Simulation summary

C24F16N2 (space group P2_1/c) by r2SCAN+D3(BJ) -> average electron effective mass 6.93 m₀
Al6Se5S (space group P3m1), at 2 GPa by PBEsol+D3(BJ) -> average electron effective mass 0.41 m₀
InAl6BN8 (space group P3m1) by SCAN -> average electron effective mass 0.60 m₀
SrTl2Se2O8 (space group R-3m) by vdW-DF-cx -> average electron effective mass 0.80 m₀
zirconium trisulfide (space group Cmcm), at 4.5 GPa by rMS-RPBEl -> average electron effective mass 0.75 m₀
Zn4GaAlO7 (space group P6_3/mmc) by DFT (PBEsol) -> average electron effective mass 0.23 m₀
Ba2SH2 (space group I4/mmm) by DFT (PBEsol) -> average electron effective mass 0.50 m₀
Zn2Mg3S4Se (space group R3m) by EV93 -> average electron effective mass 0.27 m₀